- GaInZnO4 [R3m, rhombohedral], point defect Y_Zn, modeled as ordered, charge state q = +1: hybrid DFT (HSE06) (remark: its small supercell probably lowers the symmetry) d(Y–O) to the closest O atom 2.12 Å, spring constant for stretching between yttrium and the closest oxygen atom 10.2 eV/Å², 2nd to 4th shortest Y–O interatomic distance 2.13 Å, bond-stretching force constant between yttrium and each of its 2nd to 4th closest oxygen atoms 9.7 eV/Å², separation between yttrium and its 5th closest neighboring oxygen atom 2.40 Å, bond-stretching force constant k between Y and its 5th closest O atom 1.5 eV/Å²